First-principles data

compound; system; method; remark; segregation energy from the seventh atomic layer to the top atomic layer (negative if favourable) [eV]; segregation energy from the seventh atomic layer to the third atomic layer (a fourfold site) (negative if favourable) [eV]; segregation energy from the seventh atomic layer to the third atomic layer (a threefold site next to one anion) (negative if favourable) [eV]; segregation energy from the seventh atomic layer to the fifth atomic layer (negative if favourable) [eV]
clean InAs(001)-(2×4)β2; neutral C atom on As's site, slab model with a 2.96 nm² lateral cell; RPBE//r2SCAN+rVV10; "r2SCAN+rVV10 missed its lab check; a carrier lies partly on the slab's underside; may include the trapping of the dopant's carrier"; 0.06; -0.22; -0.02; -0.06